Computed values

Calculations on SnSi5 (Imm2, no. 44) (at 1.5 GPa) with BLYP yield an atomic volume of 23.6 Å3/atom. Calculations on NaLaZr2O6 (I-42m, no. 121) with DFT (r2SCAN) yield a ΔEf of -3.50 eV atom⁻¹. Calculations on Zr2CN (C2/m, no. 12) with DFT (LDA) yield a D(E) averaged from about 0.4 eV below to about 0.4 eV above EF of 0.288 states/eV per atom. With DFT (PBEsol), we obtain for MgNi3O4 (R-3m, no. 166) (biaxially strained by -1.2% in the (11-20) plane) a total magnetic moment per atom of 0.00 Bohr magnetons per atom. Calculations on Ba2ZrTiO6 (Fm-3m, no. 225) with DFT (PBE) yield a direction-averaged optical dielectric constant of 5.638, an orientationally averaged refractive index in the long-wavelength limit of 2.374 and an extraordinary minus ordinary refractive index of 0.000. Calculations on K2PtC2 (P-3m1, no. 164) (+3% [11-20] uniaxial strain, lateral dimensions fixed) with HSE06@PBE yield a calculated Eg (direct) of 1.672 eV. Calculations on NbMo (Imma, no. 74) with PET-MAD-S 1.6 (machine-learned potential) yield a compression modulus of 151 GPa. Measurements on In (I4/mmm) find a = 3.252, c = 4.946 Å (tetragonal, 299 K). Calculations on In (I4/mmm) with DFT (PBEsol) (remark: doubtful: the k-mesh, or the interpolation on it, may be too coarse) yield a mean distance to the closest neighbouring atom of 3.251 Å, an a-axis lattice constant of 3.469 Å, a c of 4.267 Å and a mean bond length between the In site and its 10 nearest neighbours of 3.294 Å. With DFT (PBE), we obtain for CuAu2Sb2 (I4/mmm, no. 139) (keeping the LiAu2Sb2 lattice) a D(E) averaged from about 0.2 eV below to about 0.2 eV above EF of 0.467 states/eV per atom. Calculations on TaW3CN3 (P3m1, no. 156) with PET-MAD-S 1.6 (machine-learned potential) yield a minimum optical phonon frequency ω_min at the Γ point (imaginary modes negative) of 65.77 1/cm. With DFT (PBEsol), we obtain for ScGa2AlO6 (R3, no. 146) (biaxially strained by -0.75% in the (0001) plane) a strain perpendicular to the (0001) plane of 0.590 %. With AM05, we obtain for Ni3AlBi (P-6m2) a D(E) averaged from about 0.2 eV below to about 0.2 eV above EF of 0.633 states/eV per atom. Calculations on CsCl-type HfCo with CHGNet 0.3.0 (machine-learned potential) (remark: not the ground state) yield a GH of 16.84 GPa, a VRH-averaged elastic modulus E of 48.58 GPa, an elastic modulus C11 of 164.2 GPa, an elastic modulus C12 of 127.7 GPa, an elastic modulus C44 of 15.95 GPa and a Poisson's ratio (Hill) of 0.442. With DFT (r2SCAN), we obtain for Ti3Co3GeSi2 (P-6, no. 174) a D(E) averaged from about 0.2 eV below to about 0.2 eV above EF of 0.686 states/eV per atom. With PET-OMat-S (machine-learned potential), we obtain for MgZnF4 (I41/a, no. 88) an atomic volume of 11.6 Å3/atom. Calculations on ZnCdSeTe (Pmm2, no. 25) (+1% axial strain in the [010] direction) with DFT (PBEsol) yield a maximum distance from Se to its first-shell neighbors of 2.643 Å and a mean transverse strain ε_trans of -0.323 %. Calculations on Ge8SSe7 (Cm, no. 8) (biaxially strained by +1.6% in the (001) plane) with DFT (LDA) (remark: doubtful) yield a harmonic mean of the directional hole effective masses of 0.398 m_0. With DFT (PBE), we obtain for a sheet of Mo2S3Se (+2% biaxial strain in its plane) a conduction-band effective mass of 0.44 m_0. With DFT (PBE), we obtain for Cu2InAlO4 (P-3m1, no. 164) an atomic volume of 12.2 Å3/atom. With PBE+D3(BJ), we obtain for 1T-PtTe2 (at 4.5 GPa) (remark: doubtful) a mean Fermi speed of 6.177 10⁵ m/s. With DFT (PBEsol), we obtain for D022 NbAl3 (I4/mmm, no. 139) a D(E) averaged from about 0.2 eV below to about 0.2 eV above EF of 0.134 states/eV per atom. Calculations on ScInGaAlO6 (R3, no. 146) (biaxially strained by +3% in the (0001) plane) with MACE-MPA-0 (machine-learned potential) yield an atomic volume of 11.3 Å3/atom. Calculations on BaPbSn2O6 (P4/mmm, no. 123) with PW91 (remark: doubtful) yield a harmonic mean of the directional hole effective masses of 1.562 m_0. With PET-OMat-S (machine-learned potential), we obtain for Ag3Ni3Sn2 (Pmm2, no. 25) a ΔEf of 0.06 eV atom⁻¹. With DFT (PBE), we obtain for Zr2TiSiO8 (I-4m2, no. 119) a harmonic mean of the directional hole effective masses of 4.275 m_0. With DFT (r2SCAN), we obtain for delafossite-type CuTaN2 (biaxially strained by -0.8% in the (10-10) plane) (remark: doubtful) a conduction-band effective mass of 0.35 m_0. Calculations on C (Fd-3m, no. 227) ((111) plane strained biaxially by +1%, remaining dimensions unchanged) with DFT (PBE) yield a strain energy of 3.546 meV per atom and a ⟨σ∥⟩ (tension positive) of 12.05 GPa. Calculations on Sr2HfTiO6 (C2/m, no. 12) (keeping the Sr2HfSnO6 lattice) with DFT (PBEsol) (remark: doubtful) yield a harmonic mean of the directional hole effective masses of 1.680 m_0. Calculations on orthorhombic perovskite BaPbO3 with DFT (r2SCAN) (remark: without LO-TO splitting) yield a highest optical phonon frequency at Γ of 614 1/cm. Calculations on WMo3S4Se4 (P3m1, no. 156) with PBE0@PBE yield a calculated VBM–CBM gap of 1.69 eV. With MACE-MPA-0 (machine-learned potential), we obtain for CaLaAlO4 (I4mm, no. 107) a ΔEf of -3.35 eV atom⁻¹. With GFN1-xTB (tight binding), we obtain for α-Si3N4 (P31c, no. 159) (biaxially strained by -1.6% in the (10-10) plane) a strain energy of 6.473 meV per atom and a ⟨σ∥⟩ (tension positive) of -5.735 GPa.